Simulation summary

r2SCAN + SOC predicts that C2H8AuClN4S2 [C2/c] has a spin splitting of the valence band of 0.00 meV, a valence-band spin-splitting coefficient α of 0.00 eV Å, a spin-splitting energy ΔE (CB) of 0.00 meV and a spin-splitting strength α in the conduction band of 0.00 eV Å.
r2SCAN predicts that phenakite-type Li2MoO4 has a theoretical direct band gap of 4.88 eV.
r2SCAN predicts that Nb14MoSn [P4/mmm] has an interband ε2 at 3 eV of 19 and an interband ε2 at 5 eV of 16.
r2SCAN predicts that Ba2CuAu [Pmc21] has a DOS(EF) of 0.62 per eV per atom.
r2SCAN gives Sr4Ta3O10 [I4/mmm] a G of 76.8 GPa, a Young's modulus E of 200 GPa, a Poisson ratio (ν) of 0.31, a ρ_calc of 7.51 g/cm³, a hydrostatic bulk modulus of 172 GPa and an A^U of 0.83.
r2SCAN gives Ta2FeB2 [Immm] an interband ε2 at 0.5 eV of 45, an interband ε2 at 0.75 eV of 38, an interband ε2 at 1 eV of 35, an interband ε2 at 1.25 eV of 32, an interband ε2 at 1.5 eV of 26 and an interband ε2 at 2 eV of 18.
r2SCAN+U shifted to the HSE06 gap gives K2Co(SeO4)2·6H2O [P21/c] a long-wavelength limit of the optical refractive index n∞ of 1.57, an optical permittivity ε_opt of 2.45, a refractive index n (λ = 589 nm) of 1.58, a Δn(λ → ∞) of 0.010, a birefringence value (Δn) at λ = 589 nm of 0.011 and an Abbe no. of 56. Experiment gives it a size of the birefringence of 0.0222 (monoclinic Tutton's salt, single crystal, at 589 nm).
r2SCAN gives FeCo2Ni [P4/mmm] a width of the photon-energy range with hyperbolic dispersion of 0.00 eV and an average interband contribution to Im(ε) in the 800–2500 nm range of 22.